{"formula": "amorphous HfO2 with 6.7 OH per nm²", "case": "pyrrole adsorbed, 1.19 nm² cell", "xc": "r2SCAN+rVV10", "remark": "one patch of a glass that a learned potential made", "supercell dipole moment change due to adsorption, positive when the positive end points to the vacuum [e Å]": 0.11, "adsorption-energy ZPE correction [eV]": 0.05, "harmonic ΔS of adsorption at 250 °C and 1 bar [J/(mol K)]": -161}
{"formula": "amorphous Al₂O₃ with 7.2×10¹⁴ OH/cm²", "case": "tricarbonyl(cycloheptatriene)molybdenum adsorbed, supercell area of 1.11 nm²", "xc": "r2SCAN+rVV10", "remark": "one patch of a glass that a learned potential made; the slab has a lower form", "supercell dipole moment change due to adsorption, positive when the positive end points to the vacuum [e Å]": 0.55, "adsorption-energy ZPE correction [eV]": 0.05, "harmonic ΔS of adsorption at 250 °C and 1 bar [J/(mol K)]": -210}